First-principles data

BiGaO2 (R-3m); r2SCAN, for the best-conducting or the mean polarisation (remark: above a zero of ε1 at 5.46 eV that is too damped to count); lowest plasmon energy ħω_p (highest-conductivity or averaged polarization) 12.32 eV
ZrTaSiBO$_{8}$ (I$\bar{4}$m2); DFT-r2SCAN; formation energy -3.1 eV/atom
TlBiZr$_{2}$Se$_{6}$ (R$\bar{3}$); r2SCAN, without spin-orbit coupling, averaged at 300 K, over all directions; mean hole effective mass m$_{h}$* 1.06 m_0
Cu13Cd2Sn3 (I-4m2); DFT-r2SCAN; B$_{0}$ 122 GPa
PbSnC$_{4}$N$_{2}$H$_{16}$I$_{4}$Br$_{2}$ (P1); optB86b-vdW; mass density 3.58 g/cm3; energy relative to competing phases 51 meV per atom
TiO(SeO$_{3}$) (P2$_{1}$/c); r2SCAN+rVV10; mass density 3.84 g/cm3; energy relative to competing phases 156 meV per atom; cohesive energy per atom 5.12 eV/atom
LaSmGd$_{2}$Cu$_{2}$TiO$_{10}$ (P2$_{1}$); r2SCAN+U; mass density 7.34 g/cm3; energy relative to competing phases 17 meV per atom
SnWMo$_{2}$O$_{8}$ (P$\bar{1}$); DFT-HSE06 (remark: without scattering by spins); phonon thermal conductivity along a at 300 K from the BTE with HSE06 force constants 22.56 W m-1 K-1; bb component of the lattice thermal conductivity tensor at 300 K (BTE with HSE06 force constants) 20.59 W m-1 K-1; c-axis lattice thermal conductivity at 300 K from the Boltzmann transport equation with HSE06 22.94 W m-1 K-1; mean lattice contribution to the thermal conductivity at 300 K with all elements monoisotopic (Boltzmann equation, HSE06) 21.59 W m-1 K-1; largest eigenvalue of the κ$_{l}$ tensor at 300 K (HSE06 + BTE) 24.15 W m-1 K-1
Nb$_{7}$MoC$_{8}$ (Fm$\bar{3}$m); DFT-r2SCAN; formation energy -0.5 eV/atom
Sc2Hf4C7 (I4/mmm); DFT-r2SCAN; B$_{0}$ 200 GPa
(H3O)2TeCl6 (R-3); DFT-r2SCAN; formation energy -0.9 eV/atom
WCoB (Pnma); DFT-PBEsol; magnetic moment 0.0 Bohr magnetons per atom